Calculated properties

[r2SCAN meta-GGA] ZrW2MoN2 (P4mm), (110) surface, 8.5 Å film: surface energy = 1.9 J/m2
[optB88-vdW] SrS3(0 1 0) (Aea2), 8.1 Å thick film (remark: doubtful: it includes the strain energy of another functional's geometry): surface energy = 0.5 J/m2
[BEEF-vdW] CdZn2O3(0 1 0) (Cc), 5.0 Å thick film (remark: doubtful: it includes the strain energy of another functional's geometry): surface energy = 0.9 J/m2
[r2SCAN+D3(BJ)+SOC] Sc6IrAg5(0 1 0) (Cmmm), 14.3 Å thick film (remark: doubtful: it includes the strain energy of another functional's geometry): surface energy = 1.5 J/m2
[r2SCAN+SOC] AuAg4Al(1 0 0) (Cmmm), 7.8 Å thick film: surface energy = 1.1 J/m2
[PET-MAD-S 1.6+D3(BJ) (machine-learned potential)] CdSnAsSb(0 1 0) (Cc), 4.5 Å thick film: surface energy = 0.6 J/m2
[r2SCAN meta-GGA] La2Ni2Ga (C2/c), (100) surface, 13.6 Å film: surface energy = 0.9 J/m2
[rMS-RPBEl] Mg4NiAu2 (R-3m), (10-10) surface, 5.2 Å film (remark: doubtful: it includes the strain energy of another functional's geometry): surface energy = 1.1 J/m2
[DFT (PBEsol)] FrAsH(0 1 0) (C2/m), 8.6 Å thick film: surface energy = 0.4 J/m2
[r2SCAN meta-GGA] TiCu2(1 0 0) (Cmcm), 7.9 Å thick film: surface energy = 2.3 J/m2
[SevenNet-l3i5 (machine-learned potential)] Ru3Co(0001) (P6_3/mmc), 4.2 Å thick film: surface energy = 2.6 J/m2
[HSE06 hybrid DFT] Ga3BNAs3(0 1 0) (Cm), 3.7 Å thick film (remark: doubtful: it includes the strain energy of another functional's geometry): surface energy = 0.2 J/m2
[HSEsol] Cd2HgS2Se (Imm2), (010) surface, 6.3 Å film (remark: doubtful: it includes the strain energy of another functional's geometry): surface energy = 0.4 J/m2
[HSE06 hybrid DFT] MgB2S4(1 0 0) (I4/m), 13.5 Å thick film: surface energy = 0.3 J/m2
[DFT (PBEsol)] Ti2Ta2Zn(0 1 0) (Fmmm), 6.5 Å thick film: surface energy = 2.1 J/m2
[HSE06 hybrid DFT] Ba8Pt3Pd2(1 1 0) (C2/m), 15.3 Å thick film (remark: doubtful: it includes the strain energy of another functional's geometry): surface energy = 0.4 J/m2
[PET-OMAD-S (machine-learned potential)] Bi3Te2Se2(1 1 0) (C2/m), 8.3 Å thick film: surface energy = 0.3 J/m2
[r2SCAN+rVV10] Ti4NiZn(1 0 1) (P4/mmm), 11.4 Å thick film (remark: doubtful: it includes the strain energy of another functional's geometry): surface energy = 2.5 J/m2
[r2SCAN+SOC] InGaAl3Sb5(0 1 0) (Imm2), 4.4 Å thick film (remark: doubtful: it includes the strain energy of another functional's geometry): surface energy = 0.5 J/m2
[rVV10] RuRh4 (I4/m), (001) surface, 3.8 Å film (remark: doubtful: it includes the strain energy of another functional's geometry): surface energy = 2.8 J/m2
[vdW-DF-C09] Cu2GeSeTe2(1 0 0) (Imm2), 8.5 Å thick film (remark: doubtful: it includes the strain energy of another functional's geometry): surface energy = 0.6 J/m2
[r2SCAN meta-GGA] LaY3Ag2(1 1 0) (P4/mmm), 5.1 Å thick film: surface energy = 0.9 J/m2
[MACE-MPA-0 (machine-learned potential)] CaBi2O4(0 1 0) (Fdd2), 8.9 Å thick film: surface energy = 0.5 J/m2
[BEEF-vdW] AgSn4Se5(1 1 0) (I4/m), 19.6 Å thick film (remark: doubtful: it includes the strain energy of another functional's geometry): surface energy = 0.3 J/m2